{"formula": "VLiCs2S4", "sg": "Fddd", "xc": "r2SCAN+rVV10", "principal component of the electric field gradient at the cesium site [×10²¹ V/m²]": 2.59, "asymmetry parameter η of the Cs EFG tensor": 0.34, "absolute value of eQV_zz/h at the cesium nucleus [MHz]": 0.215, "highest nuclear quadrupole resonance frequency of cesium [MHz]": 0.045, "principal component of the electric field gradient at the lithium site [×10²¹ V/m²]": -0.055, "asymmetry parameter η of the Li EFG tensor": 0.36}
{"formula": "lorenzenite (Ti2Na2Si2O9)", "xc": "r2SCAN", "m*h,∥c [mₑ]": 5.8, "m*h,a [mₑ]": 6.5, "b-axis hole effective mass [mₑ]": 14}
{"formula": "Sr3Cu2In3", "sg": "C2/m", "xc": "r2SCAN", "interband part of Im ε(ω) at a photon energy of 3 eV": 5.4, "interband part of Im ε(ω) at a photon energy of 5 eV": 4.0}
{"formula": "KNiPaS3", "sg": "Cmcm", "xc": "r2SCAN", "energy above the convex hull [meV/atom]": 0.0, "energy of cohesion [eV/atom]": 5.04, "mass per unit volume [g/cc]": 5.15, "energy of formation including the spin-orbit interaction [eV/atom]": -1.589}
{"formula": "BaMg2AgAu", "sg": "I4mm", "xc": "r2SCAN", "average partial charge on barium by Bader partitioning [e]": 1.25, "average partial charge on magnesium by Bader partitioning [e]": 1.34, "average partial charge on silver by Bader partitioning [e]": -1.73, "average partial charge on gold by Bader partitioning [e]": -2.20}
{"formula": "In2LaCsBr6", "sg": "R3", "xc": "r2SCAN+rVV10 shifted to the HSE06 gap", "n(E ⊥ c) at 589 nm": 2.02, "refractive index for 589 nm light polarised parallel to the c-axis": 1.99}
{"formula": "1T-TiSe2", "sg": "P-3m1", "xc": "r2SCAN+rVV10", "avg. Bader vol. (Ti) [Å³]": 9.5, "avg. Bader vol. (Se) [Å³]": 28.3}
{"formula": "Ca8As5H", "sg": "I-4", "xc": "r2SCAN+rVV10", "enthalpy of formation [eV/atom]": -1.28}